DFT results

DFT (r2SCAN) predicts that a substitutional Ti impurity at the Cu site in cuprite (Cu2O) has a nearest-neighbour distance d_NN of Ti (neighbour: O), charge 0 of 1.78 Å and an off-centre displacement of the Ti atom at charge 0 of 0.65 Å.